First-principles data

With r2SCAN on HSE06 geometries, we obtain for Mg on Zr's site in monoclinic ZrO2 (P21/c) (charge -1, spin 1/2, about C1 symmetry, nucleus: Zr with 7 O at 2.03 to 2.25 Å, 2.2 Å from the atom with the most spin) (remark: this charge is never the stable one; the isotropic part lacks core polarization; in a test radical the isotropic part was over 25% off the all-electron value) a ⁹¹Zr dipolar hyperfine term T (A∥ = a_iso + 2T) of 0.64 MHz.

With r2SCAN on HSE06 geometries, we obtain for a vacancy–Al defect pair (Vac(O)–Al(Hf)) in HfZrO₄ (Pc, monoclinic) (polar orthorhombic phase, Hf and Zr in alternate (001) planes, charge +2, spin 1/2, on the O site with 2 Hf and 2 Zr at a mean 2.19 Å, about C1 symmetry, nucleus: Zr with 6 O at 2.01 to 2.23 Å, 3.22 Å from the atom with the most spin) (remark: the isotropic part lacks core polarization; in a test radical the isotropic part was over 25% off the all-electron value) a ⁹¹Zr dipolar hyperfine term T (A∥ = a_iso + 2T) of 0.21 MHz.